Computed values

Within LDA, the (001) surface plane of titanium oxide (TiO2) (Pnma, orthorhombic) (film 4.5 angstroms in thickness) (remark: doubtful: it includes the strain energy of another functional's geometry) is found to have a surface energy of 1.1 J/m2. As measured, TiO2 (rutile, P42/mnm) has a mean surface energy of 2.2 J/m² (calorimetry).
a (001)-oriented B1 VC surface (film 4.1 angstroms in thickness) was studied in r²SCAN, where its surface energy equals 1.5 J/m2. Measurements on VC (Fm-3m) find a mean surface energy of 1.35 J/m².
Within LDA, a (111)-oriented intermetallic Al3Co surface (Pm-3m, cubic) (film 8.6 angstroms in thickness) is found to have a surface energy of 1.0 J/m2.
a (001)-oriented intermetallic MnFe2Co2 surface (C2/m, monoclinic) (film 4.5 angstroms in thickness) was studied in GGA-PBE, where its surface energy equals 2.5 J/m2.
Within GGA-PBE, a (110)-oriented fluorite-type NiSi2 surface (film 7.6 angstroms in thickness) (remark: doubtful: it includes the strain energy of another functional's geometry) is found to have a surface energy of 1.1 J/m2.
Within LDA, a (11-20)-oriented MgGeN2 surface (R3m, rhombohedral) (film 6.4 angstroms in thickness) (remark: doubtful: it includes the strain energy of another functional's geometry) is found to have a surface energy of 1.4 J/m2.
a (110)-oriented B2 CoAl surface (film 4.0 angstroms in thickness) was studied in RPBE (remark: doubtful: it includes the strain energy of another functional's geometry), where its surface energy equals 2.1 J/m2.
Within GGA-PBEsol, a (010)-oriented intermetallic AuAl surface (P2_1/m, monoclinic) (film 7.0 angstroms in thickness) (remark: doubtful: it includes the strain energy of another functional's geometry) is found to have a surface energy of 1.2 J/m2.
Within rSCAN, a (010)-oriented Pb3HgSeTe3 surface (Amm2, orthorhombic) (film 12.1 angstroms in thickness) (remark: doubtful: it includes the strain energy of another functional's geometry) is found to have a surface energy of 0.2 J/m2.
Within GGA-PBE, the (110) surface of RuFe (Pm-3m) (4.2 Å film) is found to have a surface energy of 2.2 J/m2.
a (110)-oriented anatase-type ZrO2 surface (I4_1/amd, tetragonal) (film 5.7 angstroms in thickness) was studied in rigid-ion Morse (force field), where its surface energy equals 2.6 J/m2. Experiment gives ZrO2 (monoclinic, P21/c) a mean surface energy of 1.9 J/m² (surface enthalpy, derived from calorimetric data).
Within PET-OMat-S (machine-learned potential), the (111) surface of L12 Ni3Fe (Pm-3m) (6.0 Å film) is found to have a surface energy of 2.1 J/m2.
a (0001)-oriented D019 Mg3Sn surface (film 12.8 angstroms in thickness) was studied in LDA, where its surface energy equals 0.6 J/m2.
Within Tersoff (force field), a (11-20)-oriented CSi3 surface (R3m, rhombohedral) (film 9.9 angstroms in thickness) is found to have a surface energy of 1.1 J/m2.
Within vdW-DF, a (11-20)-oriented ordered Ga0.5Al0.5N surface (P3m1, trigonal) (film 6.3 angstroms in thickness) (remark: doubtful: it includes the strain energy of another functional's geometry) is found to have a surface energy of 2.1 J/m2.
The (100) surface of WMoNi4 (C2/m) (3.8 Å film) was studied in PET-OMat-S (machine-learned potential), where its surface energy equals 2.5 J/m2.
The (110) surface plane of hafnium niobium carbide (HfNbC2) (P4/mmm, tetragonal) (film 4.5 angstroms in thickness) was studied in SevenNet-0 (machine-learned potential), where its surface energy equals 1.5 J/m2.
The (100) surface plane of titanium tungsten oxide (TiWO5) (Pmn2_1, orthorhombic) (film 9.5 angstroms in thickness) was studied in PET-OMat-S (machine-learned potential), where its surface energy equals 0.7 J/m2.
The (100) surface of AgCuIn4 (I422) (10.1 Å film) was studied in GGA-PBEsol, where its surface energy equals 0.7 J/m2.
Within LDA, the (100) surface of YSc5N6 (C2/m) (14.3 Å film) is found to have a surface energy of 3.2 J/m2.
Within GGA-PBEsol, the (100) surface of PdNiGaAs (Pmn21) (3.5 Å film) is found to have a surface energy of 1.2 J/m2.
Within PET-MAD-S 1.6 (machine-learned potential), the (10-10) surface of wurtzite AlN (P63mc) (13.5 Å film) is found to have a surface energy of 2.4 J/m2.
a (110)-oriented double perovskite Ba2ZnMoO6 surface (film 5.8 angstroms in thickness) was studied in WC (remark: doubtful: it includes the strain energy of another functional's geometry), where its surface energy equals 0.9 J/m2.
Within GGA-PBEsol, a (100)-oriented HfGeO4 surface (Cmmm, orthorhombic) (film 13.1 angstroms in thickness) is found to have a surface energy of 1.0 J/m2.
a (100)-oriented ordered CoGe0.5Si0.5 surface (P2_1, monoclinic) (film 4.5 angstroms in thickness) was studied in GGA-PBEsol (remark: doubtful: it includes the strain energy of another functional's geometry), where its surface energy equals 1.7 J/m2.
a (001)-oriented rock-salt MgO surface (film 8.4 angstroms in thickness) was studied in r²SCAN, where its surface energy equals 1.1 J/m2. Measurements on it find a surface energy of 1.2 J/m² ((001) face, extrapolated to 0 K).
a (110)-oriented chalcopyrite MgSnAs2 surface (film 6.5 angstroms in thickness) was studied in r²SCAN, where its surface energy equals 0.7 J/m2.
Within GGA-PBE, the (10-10) surface of VMoN2 (P-3m1) (4.8 Å film) (remark: doubtful: it includes the strain energy of another functional's geometry) is found to have a surface energy of 2.0 J/m2.
Within GGA-PBEsol, the (100) surface plane of platinum nickel silicide (PtNiSi2) (Pmn2_1, orthorhombic) (film 5.2 angstroms in thickness) is found to have a surface energy of 1.9 J/m2.
Within r2SCAN+SOC, a (110)-oriented fcc Au surface (film 10.1 angstroms in thickness) (remark: doubtful: it includes the strain energy of another functional's geometry) is found to have a surface energy of 1.1 J/m2. In the lab, Au (Fm-3m) shows a mean surface energy of 1.4 J/m² (solid-vapor).
Within GGA-PBE, the (10-10) surface of Mg5In (P-62m) (14.4 Å film) is found to have a surface energy of 0.7 J/m2.
Within GGA-PBE, a (11-20)-oriented In4NP3 surface (R3m, rhombohedral) (film 4.1 angstroms in thickness) is found to have a surface energy of 0.4 J/m2.